Computed values

Fe on Ga's site next to P on N's site in wurtzite GaN (P63mc) (charge -1, spin 2, about Cs symmetry, nucleus: Ga with 4 N at 1.90 to 1.96 Å, 3.22 Å from the atom with the most spin, mean of 2 alike) was studied in DFT-HSE06 (remark: the isotropic part lacks core polarization), where its smallest-magnitude principal value of the ⁶⁹Ga hyperfine tensor equals 9.26 MHz, its ⁶⁹Ga A-tensor eigenvalue of intermediate magnitude equals 9.98 MHz and its ⁶⁹Ga A-tensor eigenvalue of largest magnitude equals 11.8 MHz.